formula & method & remark & Φ_Bn [eV] & Φ_Bp [eV] \\
\hline
Pm-3m FeNi3(110) on Pm-3m BaSnO3(110) & r²SCAN+rVV10 with HSE06 band edges & this method failed a lab check: a barrier's change between two metals on one substrate & -0.487 & 3.07 \\
Ag(111) [Fm-3m] on top of Cu3NbS4(110) [P-43m] & r²SCAN+rVV10 with HSE06 band edges & this method failed a lab check: a barrier's change between two metals on one substrate & 1.15 & 1.43 \\